At the r2SCAN level, PtPd2 (space group I4/mmm) shows a bulk modulus of 215 GPa.